Calculated properties

Within r²SCAN+rVV10, PtOs2La6Br3 (C2/m, #12) is found to have an intraband plasma frequency of 2.51 eV, a Fermi-surface rms average of vF of 4.13 ×10⁵ m/s, an interconnect figure of merit ρλ of 34.8 ×10⁻¹⁶ Ω m², an ωp,min of 0.84 eV, a ħω_p (max) of 3.02 eV and a resistivity–mean free path product along the best axis of 24.3 ×10⁻¹⁶ Ω m².
HT-AlLiK2F6 was studied in r2SCAN, where its theoretical smallest direct band-gap energy Eg,dir equals 8.60 eV.
Within r²SCAN+rVV10, Rb5PdO2I (P4/mmm) is found to have an E_f of -1.1 eV per atom.
Within r²SCAN+rVV10, C14H22N8O12 (P-1, #2) is found to have a H–N nearest-neighbor distance of 1.03 Å, a C–H nearest-neighbor distance of 1.08 Å, an O–N nearest-neighbor distance of 1.24 Å and a C–N nearest-neighbor distance of 1.34 Å.
Within r²SCAN with spin–orbit coupling, Zr2La2O7 (C2/m, #12) is found to have a valence-band spin splitting Δv of 0.00 meV, a spin-splitting parameter α of the valence band of 0.00 eV Å, a spin-splitting energy ΔE (CB) of 0.00 meV and a linear spin-splitting coefficient of the conduction band of 0.00 eV Å.
CuNa3Cl6 (R-3m, #166) was studied in HSE06, where its theoretical VBM–CBM gap equals 1.5 eV.
Within r²SCAN+U shifted to the HSE06 gap, FrMnF4·2H2O (C2/c) is found to have a RI (λ = 589 nm, ⊥ ab plane) of 1.47, a nb(589 nm) of 1.52 and a real part of the refractive index for E ∥ a at 589 nm of 1.53.
PaCoBaO5 (C2/c, #15) was studied in r²SCAN+U, where its largest sphere-integrated spin magnetic moment equals 2.86 μ_B.